DFT (r2SCAN) gives cubic Cr4NiGaS8 (No. 216) a formation energy of -0.97 eV/atom. DFT (r2SCAN) predicts that tetragonal SrMgTi2N4 (No. 99) (remark: doubtful) has an electron effective mass of 0.32 m_e.